## carbon substituting for oxygen together with added hydrogen near the amorphous HfO₂/amorphous InGa₃Zn₂O₈ interface, within non-crystalline InGa₃Zn₂O₈, 1.9 Å from interface no. 1
HISS results
remark: one site in one model; shallow levels aren't counted; the passivant doesn't stay bonded at the defect; includes a wider rearrangement of the stack; its depth differs with its charge
q(EF = E_VBM), a-InGa₃Zn₂O₈: 7 e
q at EF = E_CBM of amorphous InGa₃Zn₂O₈: 5 e

## O interstitial near the amorphous Al₂O₃/amorphous InGa₃Zn₂O₈ interface, inside the amorphous Al₂O₃ film, 2.4 Å off interface 1, 0 state bonded to 3 aluminum and 1 oxygen, -2 state bonded to 4 aluminum
r2SCAN meta-GGA results
remark: one site in one model; shallow levels aren't counted
q(EF = E_VBM), a-InGa₃Zn₂O₈: 0.00 e
q at EF = E_CBM of amorphous InGa₃Zn₂O₈: -2 e